thermal (plasma-free) ALD of Ir on Ir(211), Ir(CH2CHCH2)(CO)3 + H2 chemistry, doses: 10 Pa for 2 s then 100 Pa for 10 s, with 5 s purges / a mean-field microkinetic model on RPBE//rev-vdW-DF2 (worse than guessing on published processes) (remark: this model missed its lab check; every site acts as a step edge in the model; the precursor already loosens a ligand as it lands; the model has no sink for the precursor's carbon, so any that stays limits growth; self-limited growth, with solid C favoured; growth that counts as self-limited may still rise with the dose) / net GPC (Ir, 200 °C): 0.64 atoms/nm²